Calculated properties

HISS run on La2TiNbGe2 (P-4m2), +1% biaxial strain in the (001) plane finished: V/N = 24.2 Å³ per atom
HSE06 run on Ag2In4Ni2BiSb3 (C2) finished: E_f = 0.05 eV per atom